DFT-PBE run on SnSi2Ge3 (space group #119) (remark: doubtful: the gap is so narrow that the bands may be inverted) finished: m_h* (harmonic average over directions) = 0.077 mₑ
HSE06@PBE run on lithium niobite (NbLiO2), (11-20)-oriented surface, 7.3 Å film finished: CBM depth below vacuum = 2.29 eV
DFT-PBEsol run on CsCl-type CsI(110) slab, 16.5 Å film (remark: doubtful: it includes the strain energy of another functional's geometry) finished: γ_surf = 0.13 J/m2
DFT (LDA) run on α-Ti(0001) slab (space group #194), 18.6 Å film finished: E_vac − E_F = 4.58 eV [experiment: work function = 4.45 eV (hcp, (0001) face)]